First-principles data

non-crystalline In-Ga oxide of metal composition In:Ga = 1:2, O atom (bonded to 2 In and 2 Ga; 2.89 Å from the defect) at an O vacancy (charge 0; the missing O was bonded to 2 In and 2 Ga; nearest metals Ga at 1.5 Å, In at 1.9 Å, In at 2.3 Å, Ga at 2.5 Å and Ga at 3.4 Å) by r2SCAN meta-GGA (remark: such values missed their lab check; a learned potential made the glass) -> quadrupole coupling C_Q of ¹⁷O 2.94 MHz, field-gradient asymmetry η 0.11
amorphous In-Ga oxide (In:Ga = 1:5), O atom (bonded to 2 In and 2 Ga; 3.51 Å from the defect) at an O vacancy holding one H (charge +1; as H on metal; the missing O was bonded to 3 Ga; nearest metals Ga at 1.9 Å, Ga at 2.1 Å, Ga at 2.3 Å, In at 3.0 Å and Ga at 3.4 Å) by LAK on r2SCAN geometries (remark: such values missed their lab check; a learned potential made the glass) -> quadrupole coupling C_Q of ¹⁷O 1.75 MHz
amorphous phase of In-Ga-Zn-O with 1:1:2 cation stoichiometry, O atom (bonded to 1 Ga and 3 Zn; 3.84 Å from the defect) at interstitial H (charge -1; as H on metal; nearest metals Zn at 1.7 Å, Zn at 1.8 Å, Ga at 2.2 Å, Zn at 2.9 Å and Zn at 3.1 Å) by LAK on r2SCAN geometries (remark: such values missed their lab check; a learned potential made the glass; usually not the lowest form at this charge; includes a lasting rearrangement of the glass) -> quadrupole coupling C_Q of ¹⁷O 2.04 MHz
non-crystalline Ga-Zn oxide of metal composition Ga:Zn = 5:1, O atom (bonded to 3 Ga; 3.04 Å from the defect) at an O vacancy (charge 0; the missing O was bonded to 3 Ga; nearest metals Ga at 1.4 Å, Ga at 1.5 Å, Ga at 2.1 Å, Ga at 3.2 Å and Ga at 3.3 Å) by HSE06 on r2SCAN geometries (remark: such values missed their lab check; a learned potential made the glass) -> quadrupole coupling C_Q of ¹⁷O 5.96 MHz
amorphous In2O3, O atom (bonded to 4 In; 2.77 Å from the defect) at interstitial H (charge +1; as a hydroxyl; nearest metals In at 2.6 Å, In at 2.7 Å, In at 2.8 Å, In at 2.9 Å and In at 3.1 Å) by HSE06 on r2SCAN geometries (remark: such values missed their lab check; a learned potential made the glass) -> quadrupole coupling C_Q of ¹⁷O 1.83 MHz
amorphous phase of In-Ga-Zn-O with 3:1:2 cation stoichiometry, O atom (bonded to 2 In and 1 Ga; 3.92 Å from the defect) at interstitial H (charge -1; as a hydroxyl; nearest metals In at 2.6 Å, In at 2.7 Å, In at 3.0 Å, In at 3.0 Å and In at 3.1 Å) by r2SCAN meta-GGA (remark: such values missed their lab check; a learned potential made the glass; the structure isn't a minimum in HSE06; it may ionize in a larger cell; metals trap two of the electrons, and in HSE06 such forms are almost never as stable as charge +1; includes a lasting rearrangement of the glass) -> quadrupole coupling C_Q of ¹⁷O 5.78 MHz, field-gradient asymmetry η 0.46
amorphous phase of In-Ga-Zn-O with 4:2:3 cation stoichiometry, O atom (bonded to 1 In, 1 Ga and 2 Zn; 3.21 Å from the defect) at an O vacancy holding one H (charge -1; as H on metal; the missing O was bonded to 2 In and 2 Ga; nearest metals In at 1.5 Å, Zn at 1.7 Å, In at 2.3 Å, Ga at 2.8 Å and Ga at 3.7 Å) by LAK on r2SCAN geometries (remark: such values missed their lab check; a learned potential made the glass; metals trap two of the electrons, and in HSE06 such forms are almost never as stable as charge +1) -> quadrupole coupling C_Q of ¹⁷O 3.29 MHz
amorphous InGaZnO4, O atom (bonded to 1 In, 1 Ga and 2 Zn; 3.81 Å from the defect) at interstitial H (charge -1; as a hydroxyl; nearest metals Zn at 2.5 Å, Ga at 2.6 Å, Ga at 2.6 Å, Zn at 2.7 Å and In at 3.0 Å) by r2SCAN meta-GGA (remark: such values missed their lab check; a learned potential made the glass; it may ionize in a larger cell; metals trap two of the electrons, and in HSE06 such forms are almost never as stable as charge +1; includes a lasting rearrangement of the glass) -> quadrupole coupling C_Q of ¹⁷O 2.61 MHz, field-gradient asymmetry η 0.60
amorphous phase of In-Ga-Zn-O with 5:1:3 cation stoichiometry, O atom (bonded to 1 In, 1 Ga and 2 Zn; 3.51 Å from the defect) at an O vacancy (charge +2; the missing O was bonded to 1 Ga and 2 Zn; nearest metals Zn at 2.4 Å, Zn at 2.5 Å, Ga at 2.7 Å, In at 2.9 Å and Ga at 3.4 Å) by LAK on r2SCAN geometries (remark: such values missed their lab check; a learned potential made the glass) -> quadrupole coupling C_Q of ¹⁷O -3.85 MHz
non-crystalline In-Ga oxide of metal composition In:Ga = 1:1, O atom (bonded to 1 In and 2 Ga at 1.82 to 2.06 Å), defect-free, quenched sample 4 by r2SCAN with semicore states (remark: such values missed their lab check; a learned potential made the glass) -> quadrupole coupling C_Q of ¹⁷O 6.06 MHz
non-crystalline Ga-Zn oxide of metal composition Ga:Zn = 1:5, O atom (bonded to 1 Ga and 2 Zn; 3.71 Å from the defect) at an O vacancy (charge 0; the missing O was bonded to 4 Zn; nearest metals Zn at 1.5 Å, Zn at 1.6 Å, Zn at 2.3 Å, Zn at 2.4 Å and Zn at 3.6 Å) by HSE06 on r2SCAN geometries (remark: such values missed their lab check; a learned potential made the glass) -> quadrupole coupling C_Q of ¹⁷O 4.83 MHz
non-crystalline In-Zn oxide of metal composition In:Zn = 1:3, O atom (bonded to 2 In and 2 Zn; 3.65 Å from the defect) at an O vacancy holding one H (charge -1; as H on metal; the missing O was bonded to 4 Zn; nearest metals Zn at 1.3 Å, Zn at 1.7 Å, Zn at 1.7 Å, Zn at 2.8 Å and In at 3.3 Å) by LAK on r2SCAN geometries (remark: such values missed their lab check; a learned potential made the glass; it may ionize in a larger cell; metals trap two of the electrons, and in HSE06 such forms are almost never as stable as charge +1; includes a lasting rearrangement of the glass) -> quadrupole coupling C_Q of ¹⁷O -1.60 MHz
amorphous phase of In-Ga-Zn-O with 1:3:2 cation stoichiometry, O atom (of a hydroxyl; neighbours Ga at 1.84 Å (which has 4 O), Zn at 2.15 Å (4 O), In at 2.64 Å (5 O); H at 0.994 Å; 0.99 Å from the defect) at interstitial H (charge -1; as a hydroxyl; nearest metals Ga at 2.3 Å, Zn at 2.6 Å, Ga at 2.7 Å, Zn at 2.9 Å and Zn at 3.3 Å) by r2SCAN meta-GGA (remark: such values missed their lab check; a learned potential made the glass; metals trap two of the electrons, and in HSE06 such forms are almost never as stable as charge +1) -> quadrupole coupling C_Q of ¹⁷O 6.73 MHz, field-gradient asymmetry η 0.61
amorphous In-Ga oxide (In:Ga = 3:1), O atom (bonded to 2 In and 1 Ga; 3.70 Å from the defect) at interstitial H (charge +1; as a hydroxyl; nearest metals In at 2.6 Å, In at 2.7 Å, In at 2.8 Å, Ga at 2.9 Å and In at 3.5 Å) by HSE06 on r2SCAN geometries (remark: such values missed their lab check; a learned potential made the glass) -> quadrupole coupling C_Q of ¹⁷O 6.46 MHz
amorphous phase of In-Ga-Zn-O with 1:1:4 cation stoichiometry, O atom (bonded to 1 In, 1 Ga and 1 Zn at 1.81 to 2.11 Å), defect-free, quenched sample 1 by HSE06 on r2SCAN geometries (remark: such values missed their lab check; a learned potential made the glass) -> quadrupole coupling C_Q of ¹⁷O 4.05 MHz
amorphous In-Ga-Zn oxide (In:Ga:Zn = 10:1:1), O atom (bonded to 3 In and 1 Zn at 2.04 to 2.24 Å), defect-free, quenched sample 4 by r2SCAN meta-GGA (remark: such values missed their lab check; a learned potential made the glass; the sign means little, as η is near 1) -> quadrupole coupling C_Q of ¹⁷O -1.87 MHz, field-gradient asymmetry η 0.93
amorphous phase of In-Ga-Zn-O with 5:1:6 cation stoichiometry, O atom (bonded to 1 Ga and 2 Zn at 1.81 to 1.93 Å), defect-free, quenched sample 1 by LAK on r2SCAN geometries (remark: such values missed their lab check; a learned potential made the glass; the sign means little, as η is near 1) -> quadrupole coupling C_Q of ¹⁷O -4.64 MHz
amorphous phase of In-Ga-Zn-O with 2:1:1 cation stoichiometry, O atom (bonded to 1 In, 1 Ga and 1 Zn at 1.84 to 2.12 Å) (the higher in coupling of 2 such), defect-free, quenched sample 5 by r2SCAN with semicore states (remark: such values missed their lab check; a learned potential made the glass) -> quadrupole coupling C_Q of ¹⁷O 5.68 MHz
amorphous phase of In-Ga-Zn-O with 2:2:1 cation stoichiometry, O atom (bonded to 1 In, 2 Ga and 1 Zn; 2.84 Å from the defect) at interstitial H (charge +1; as a hydroxyl; nearest metals Zn at 2.4 Å, In at 2.4 Å, Zn at 2.6 Å, Ga at 2.7 Å and Zn at 2.9 Å) by r2SCAN meta-GGA (remark: such values missed their lab check; a learned potential made the glass) -> quadrupole coupling C_Q of ¹⁷O 2.79 MHz, field-gradient asymmetry η 0.36
amorphous phase of In-Ga-Zn-O with 1:3:6 cation stoichiometry, O atom (bonded to 1 Ga and 2 Zn; to 1 Ga and 3 Zn without the defect; 2.93 Å from the defect) at an O vacancy holding two H (charge 0; as two H on metals; the missing O was bonded to 1 Ga and 3 Zn; nearest metals Zn at 2.0 Å, Zn at 2.1 Å, Ga at 2.6 Å, Zn at 2.8 Å and Zn at 3.3 Å) by r2SCAN meta-GGA (remark: such values missed their lab check; a learned potential made the glass) -> quadrupole coupling C_Q of ¹⁷O 3.70 MHz, field-gradient asymmetry η 0.50
amorphous phase of In-Ga-Zn-O with 4:1:1 cation stoichiometry, O atom (bonded to 1 In and 2 Ga; 3.12 Å from the defect) at interstitial H (charge +1; as a hydroxyl; nearest metals Ga at 2.5 Å, In at 2.5 Å, In at 2.5 Å, Zn at 2.7 Å and In at 3.3 Å) by r2SCAN meta-GGA (remark: such values missed their lab check; a learned potential made the glass; the sign means little, as η is near 1) -> quadrupole coupling C_Q of ¹⁷O 4.37 MHz, field-gradient asymmetry η 0.91